r²SCAN run on CsWO2F3 in Imma finished: second-order elastic constant C44 = 1.8 GPa, second-order elastic constant C55 = 15.4 GPa, second-order elastic constant C66 = 7.5 GPa